Task: estimate the HSE06+D3(BJ) result for a neutral interstitial Li atom (Li_{i}) in As2SSe2 (R-3m) (35-site supercell, all Δμ = 0 relative to the elemental phases) (remark: doubtful: it includes the strain energy of another functional's geometry).
Answer: formation energy -1.12 eV

Task: estimate the OFR2 result for Rh substituting for Al (RhAl) in chalcopyrite AlAgS2 (I-42d) (1 out of 8).
Answer: net spin moment of the cell 2 μB and largest spin moment on one atom 1.079 μB